Calculated properties

* scandium oxyiodide (space group No. 59): DFT-r2SCAN r2SCAN electronic dielectric constant 4.58